Calculated properties

Formula & System & Functional & Remark & Result \\
\hline
O vacancy near the a-HfO$_2$/monolayer-WS$_2$ interface & 5.2 Å into the amorphous HfO2 from interface 1, at a site bonded to 4 Hf & TASK & one site in one model; one charge is only metastable; the same calculation in HSE06 missed its lab check & energy separation from the monolayer WS$_2$ VBM up to the (+1/0) transition level 2.28 eV \\
silicon & Fe$_{Si}$ center, charge -1, spin 5/2, about Td symmetry, nucleus: Si with 3 Si at 2.34 Å and 1 Fe at 2.39 Å, 2.39 Å from the atom with the most spin, mean of 4 alike & DD-PBE0 on HSE06 geometries & the isotropic part lacks core polarization & A$_{iso}$(²⁹Si) -6.96 MHz; anisotropic part b of the silicon-29 hyperfine interaction (where A∥ = a + 2b) -3.05 MHz \\
m-hafnium oxide & Si$_{Hf}$ center, in its lowest form at each charge & DD-r2SCAN & not checked against measurements & minimum principal component of the elastic dipole tensor for q = 0 (positive = expansive) -18.0 eV; median of the three elastic dipole tensor eigenvalues for the defect with charge 0 (positive when the crystal tends to expand) 4.0 eV; maximum eigenvalue of the elastic dipole tensor P$_{ij}$ for q = 0 (positive = expansive) 6.3 eV \\
a-InGaZnO$_4$ model prepared by cooling at 270 K/ps & O atom (neighbours Ga at 1.82 Å (which has 4 O), Ga at 1.87 Å (5 O), In at 2.17 Å (6 O)), defect-free, quenched sample 2, rearranged to a lower form, 1 eV broadening, energy scale calibrated to ZnO's measured peak & LAK with a full core hole on r2SCAN geometries & such values missed their lab check; a learned potential made the glass & O K-edge onset energy (σ = 0.25 Mb) 532.36 eV; O K-edge XAS intensity-weighted average energy (IWAE, 528–548 eV) 538.38 eV; position of the only O K-edge absorption peak 535.2 eV \\
pseudomorphic Zr film on the bare TiN(100) surface & 2 monolayers & r2SCAN+rVV10 & - & work function (WF) 4.14 eV; closest film–substrate contact to N, first film layer 2.28 Å; magnitude of the Hirshfeld spin moment per top-layer atom 0.48 μ_B; first moment of the top layer's d-projected DOS relative to E$_F$ 1.59 eV \\
bimolecular oxidative-addition reaction between Mo(CO)₅(g) and CH₄(g) producing MoH(CH₃)(CO)₅(g) & - & r2SCAN-D4//ωB97X-D3(BJ) & the same calculation in ωB97M-V missed its lab check on transition metals' reaction enthalpies & reaction enthalpy ΔH$_r$ (298 K) 90.2 kJ mol⁻¹ \\
AlN(10-10), with one NH2 on each top Al and one H on each top N, after replacing 6.5 NH2 per nm² by F & reaction NH2(surface) + 1/2 F2(g) → F(surface) + 1/2 N2(g) + H2(g), 0.93 nm² cell & r2SCAN+rVV10 & not checked against measurements & mean differential reaction energy over the range from zero to this coverage -3.06 eV \\
silanol-terminated SiO$_2$ (α-cristobalite, (101) face) with 4.9 single ≡Si–OH sites per nm² & Hf atom (in C6H20Hf2N3O3; bonded to 2 O and 3 N) of the adsorbed product of the step Hf-O-H* + Hf(NMe2)4 → Hf-O-Hf(NMe2)3* + HNMe2 (earlier: HfCl4 binds at O-H and loses Cl as HCl, then H2O replaces the grafted group's Cl with OH, releasing HCl (three times)), coverage 0.61 per nm² & HSE06 ΔSCF on r2SCAN+rVV10 geometries & its lab check passed, but had no case like this; its calibration, in a metal, may not carry over; the product may have lower forms; less sure for a transition metal in a compound & BE(Hf 4f7/2) relative to E$_{vac}$ of the surface prior to adsorption (single-line experimental calibration) 20.72 eV \\
removal of one fluorine atom from an isolated ZrF$_4$(OH$_2$) molecule to leave ZrF$_3$(OH$_2$) & - & PBE0-D3(BJ)//ωB97X-D3(BJ) & not checked against measurements & ΔE$_{diss}$(0 K) 6.58 eV \\
bare anatase-phase TiO$_2$ (101) substrate & O atom (in ClMoO2; bonded to Mo) of the adsorbed product of the step MoO2Cl2 → MoO2Cl* + Cl*, coverage 0.86 per nm² & r2SCAN ΔSCF on r2SCAN+rVV10 geometries & not checked against measurements; the product may have lower forms & O 1s XPS chemical shift referenced to the O atom bonded to Mo in the free MoO$_2$Cl$_2$ molecule -1.59 eV; O 1s BE shift, initial-state part (reference: O bonded to Mo in gas-phase MoO$_2$Cl$_2$) -0.06 eV; screening contribution to the O 1s binding energy shift with respect to O bound to Mo in gaseous MoO$_2$Cl$_2$ -1.53 eV \\
amorphous InZnO_x (In/Zn = 1/3) & O atom (bonded to 1 In and 3 Zn; 3.39 Å from the defect) at an O vacancy holding one H (charge -1; as H on metal; the missing O was bonded to 4 Zn; nearest metals Zn at 1.3 Å, Zn at 1.7 Å, Zn at 1.7 Å, Zn at 2.8 Å and In at 3.3 Å) & r²SCAN & such values missed their lab check; a learned potential made the glass; it may ionize in a larger cell; metals trap two of the electrons, and in HSE06 such forms are almost never as stable as charge +1; includes a lasting rearrangement of the glass & ¹⁷O NMR quadrupolar coupling parameter C_Q 1.42 MHz; EFG asymmetry parameter η 0.55 \\
reaction MoH(NH3)Cp2* → MoHCp2* + NH3* on Mo/N-terminated β-Mo2N(001) & - & harmonic transition-state theory on r2SCAN+rVV10//rev-vdW-DF2 & the same calculation in rev-vdW-DF2 missed its lab check on barriers & log10 k$_{fwd}$ (s⁻¹) at 200 °C 7.7; log10 k$_{fwd}$ (s⁻¹) at 300 °C 8.8; log10 k$_{fwd}$ (s⁻¹) at 400 °C 9.5 \\
Ru(C6H6)(chd) adsorbed on Ru(0001) precovered with 5.0 O per nm² & 1.59 nm² cell, chd: 1,3-cyclohexadiene & rev-vdW-DF2 & this method missed its lab check on clean surfaces & E$_{ad}$ (negative = bound) -1.63 eV; change in adsorbate binding energy from the clean surface (positive = weakened, negative = strengthened) 0.13 eV \\
full-Heusler LiIrGa$_2$ & averaged over orientations, single crystal with fully diffuse surfaces & r2SCAN with spin–orbit coupling + a Boltzmann size-effect model & not checked against measurements; its bulk resistivity comes from a calculation that missed its lab check & electrical resistivity as a 5 nm thin film at 295 K 28.1 uOhm cm; electrical resistivity as a 10 nm thin film at 295 K 23.7 uOhm cm; electrical resistivity as a 20 nm thin film at 295 K 21.5 uOhm cm; electrical resistivity as a 50 nm thin film at 295 K 20.2 uOhm cm \\
interstitial molecular O$_2$ in amorphous In-Ga-Zn-O with In:Ga:Zn of 2:1:3 & at a site beside a void where it rests at charge 0 as a triplet O2 molecule, with O bonded to Zn at 2.15 Å, and O bonded to no metal & r²SCAN & a learned potential made the glass; not checked against measurements, and a related check on crystals missed; one site in one model; in a larger cell the conduction band may take its electrons & effective correlation energy U 0.43 eV \\
fluorinated β-Ga$_2$O$_3$ (010) surface with an F coverage of 11.6 nm⁻² & ligand transfer F* + SiCl4 → Cl* + SiFCl3, which hands Cl to a top Ga atom (originally bonded to 3 F and 2 O; already with 2 Cl in place of as many F), 1.37 nm² cell & r2SCAN+rVV10 & other bonds change too; the surface is metastable, as it has a lower form & zero-point contribution to the reaction energy with reactants and products both at infinite separation 0.02 eV \\